DFT results

r2SCAN ΔSCF on r2SCAN+rVV10 geometries predicts that a C atom (in C6H5CoO; bonded to O and Co, and to 3 W of the surface) of the adsorbed product of the step CoCp(CO)2 → Co(C5H5)(CO)* + CO* on pristine W(110) (coverage 0.88 per nm²) (remark: its lab check passed, but had no case like this; the product may have lower forms) has a core-level C 1s binding energy (from the Fermi level, calibrated to one measured line) of 284.45 eV.
r2SCAN meta-GGA gives ZnO (space group P63mc) doped with 1.2×10²¹ cm⁻³ Sb (2.78% of the Zn sublattice) (periodic array of neutral dopants, at the undoped r2SCAN lattice, site symmetry 3m, no spin-orbit coupling) (remark: not checked against measurements; another form is close in energy, and other methods may prefer it) a band velocity relative to the undoped band's (corrected for the array's band folding, at the Fermi surface) of 0.87, a spectral weight kept by the unfolded band (at the Fermi surface) of 76 %, a share of the band on Sb (at the Fermi surface) of 6.0 % and a share of the band on the replaced atom before doping (at the Fermi surface) of 1.2 %.
harmonic transition-state theory on r2SCAN+rVV10//rev-vdW-DF2 predicts that Mo(HF)NF2* dissociation to MoNF2* + HF* on β-Mo2N(001) (Mo/N termination) (remark: the same calculation in rev-vdW-DF2 missed its lab check on barriers) has a log10 of the forward rate constant in s⁻¹ (200 °C) of 8.6, a log10 of the forward rate constant in s⁻¹ (300 °C) of 9.4 and a log10 of the forward rate constant in s⁻¹ (400 °C) of 10.0.
ωB97X-D3(BJ) gives gaseous (SiH3)2O⁺ (doublet, cation of: disiloxane) a shortest Si-H distance (center to ligand) of 1.471 Å, a longest Si-H distance (center to ligand) of 1.559 Å, a Si-O distance (center to ligand) of 1.647 Å, a smallest H-Si-H angle (at the central atom) of 110 degrees, a largest H-Si-H angle (at the central atom) of 121 degrees and a smallest H-Si-O angle (at the central atom) of 85 degrees.
r2SCAN+rVV10 predicts that an O atom (bonded to H and C; donating an H bond to O) of intact adsorbed EtCOOH on OH-terminated amorphous Al2O3 (7.2 OH nm⁻²) (coverage 0.90 per nm²) (remark: one small patch, and a learned potential made the glass; the surface is metastable, as it has a lower form) has a bond length O-H of 1.04 Å, a bond length O-C of 1.29 Å, a hydrogen-bond length from H to its acceptor (donated to O) of 1.53 Å and a height above the adsorbate-free surface's top heavy atom of 1.3 Å.
DD-PBE0 on HSE06 geometries gives a Ni-for-Ga substitution in wurtzite GaN (charge 0, spin 3/2, about C3v symmetry, nucleus: Ga with 4 N at 1.94 to 1.96 Å, 3.17 Å from the atom with the most spin, mean of 3 alike, the lower in isotropic coupling's size of 2 such) (remark: the isotropic part lacks core polarization) an isotropic ⁶⁹Ga hyperfine coupling a of -2.44 MHz and an axial ⁶⁹Ga hyperfine coupling b (A∥ = a + 2b) of 0.92 MHz.
scalar-relativistic ωB97M-V gives an isolated neutral Co–Hg atom pair (lowest electronic state found, relative to the separate atoms) (remark: not checked against measurements) an interaction energy (2.4 Å apart) of 0.308 eV.
LC-ωPBE-D3(BJ)/SMD//B3LYP-D4 gives the aqueous reaction with reactants HF and GeH3(GeH3) and products GeH3F and GeH4 (undissociated molecules at 1 mol/L in pure water, no explicit solvent) (remark: checked against only a few measurements; the continuum hydrates HF too weakly) a Gibbs energy of reaction at 25 °C of -24.0 kJ/mol.
r2SCAN meta-GGA predicts that an O atom (neighbours Ga at 1.81 Å (which has 4 O), In at 2.05 Å (6 O), In at 2.09 Å (3 O); 3.72 Å from the defect) at an O vacancy holding one H (charge 0; as H on metal; the missing O was bonded to 2 In and 1 Ga; nearest metals Ga at 1.8 Å, In at 2.2 Å, In at 2.3 Å, Ga at 3.0 Å and Ga at 3.4 Å) in indium gallium oxide (amorphous, 1 In per 2 Ga) (remark: a learned potential made the glass; this form is never the stable one in HSE06) has a net s spin on the atom (in its PAW sphere) of 0.008 electrons and a net p spin on the atom (in its PAW sphere) of 0.069 electrons.
ωB97M-V/SMD//B3LYP-D4 predicts that the Si–O bond-breaking reaction of water with Si(OSiH3)2F-OSiH3 (a cluster mimicking SiO2) promoted by aqueous ethane-1,2-diamine (3 further explicit waters, etchant at 1 mol/L, associative path) (remark: this method missed its lab check) has a Gibbs energy barrier at 25 °C (largest rise from the reactants or any minimum reached first) of 42.2 kJ/mol and a log10 of the Eyring rate per bond in s⁻¹ (25 °C, 1 mol/L of etchant) of 5.4.
r2SCAN+rVV10 predicts that a single Cu adatom on Ir(111) with a quarter monolayer of O (remark: this method missed its lab check on metal adatoms; the added element's arrangement is assumed) has an adsorption energy from the free atom (negative if bound) of -3.266 eV.
RPBE-D3//r2SCAN+rVV10 predicts that 1,3-dimethylimidazol-2-ylidene adsorbed on Si(100)-(2×1), with one Cl on each dimer atom (coverage 0.85 per nm², intact) (remark: not checked against measurements; a bond of the surface opens) has an adsorption energy (negative if bound) of -0.65 eV.
ωB97M(2)//PBE0-D3(BJ) gives the gas-phase reaction InCl2(OMe) → InCl2 + OMe (remark: not checked against measurements) a bond dissociation enthalpy at 298 K of 286.7 kJ/mol.
rev-vdW-DF2//r2SCAN+rVV10 gives the reaction O-H* + MoF6 → O-MoF5* + HF at a full inhibitor layer of acetylacetone (enol) (bound by Hacac → C5H7O2* + H*; 0.7 per nm²) on amorphous SiO2 with 4.1 OH per nm² (1.45 nm² cell) (remark: not checked against measurements; one patch of a glass that a learned potential made; the slab has a lower form) a transition-state energy (relative to the separated reactants) of 0.12 eV, an activation barrier (from the adsorbed state) of 0.72 eV, a reaction energy (from the separated reactants to the adsorbed products) of -0.50 eV and a reaction energy (from the separated reactants to the separated products) of -0.06 eV.
r2SCAN meta-GGA gives an O atom (bonded to 1 In and 2 Ga; 3.87 Å from the defect) at an O vacancy holding one H (charge +1; as H on metal; the missing O was bonded to 1 In and 2 Ga; nearest metals Ga at 1.8 Å, Ga at 2.0 Å, In at 2.5 Å, In at 3.2 Å and Zn at 3.2 Å) in a-InGaZnO4 model prepared by cooling at 270 K/ps (remark: not checked against measurements; a learned potential made the glass; includes a lasting rearrangement of the glass; without the cell's charged background, about 0.2 eV higher per unit of positive charge; with the core hole its sign may differ) an initial-state O 1s binding-energy shift (relative to its element's mean in the defect-free film) of 0.15 eV and an initial-state O 1s binding-energy shift (relative to the same atom without the defect) of -0.31 eV.
RPBE on r2SCAN+rVV10 geometries predicts that one Ir atom on free-standing pristine monolayer 1H-MoS2 (remark: not checked against measurements) has a barrier to pass through the sheet from where it lands of 3.58 eV.